Computed values

BaSrO₂ in P4/mmm, No. 123; DFT (PBEsol); bulk modulus B0: 84 GPa